| compound | symmetry | functional | density of states at the Fermi energy [per eV per atom] |
|---|---|---|---|
| GeHfIr | Pnma | r²SCAN | 0.58 |